Calculated properties

[r2SCAN+D4] C1 O3 Sr1 (Ama2, #40) (remark: doubtful): hole effective mass (harmonic mean over directions) = 3.896 m_e
[DFT (r2SCAN)] Cl1 Cs1 F6 (R3̄, #148) (remark: doubtful): hole effective mass (harmonic mean over directions) = 4.453 m_e
[optB88-vdW] Ba3 Br5 P1 Sr1 (Imm2, #44) (remark: doubtful): hole effective mass (harmonic mean over directions) = 4.849 m_e
[vdW-DF-cx] KIBr2 (R-3m): hole effective mass (harmonic mean over directions) = 2.060 m_e
[GLLB-SC] As3 Cd2 Sb1 Si2 (C2, #5): hole effective mass (harmonic mean over directions) = 0.127 m_e
[r2SCAN+rVV10] At1 Hf1 N1 (Pmmn, #59): hole effective mass (harmonic mean over directions) = 0.292 m_e
[DFT (r2SCAN)] As1 In3 S1 Se2 (Pmn2₁, #31): hole effective mass (harmonic mean over directions) = 1.130 m_e
[DFT (r2SCAN)] Ba1 Cu2 Sb2 Se6 (P1̄, #2) (remark: doubtful): hole effective mass (harmonic mean over directions) = 1.262 m_e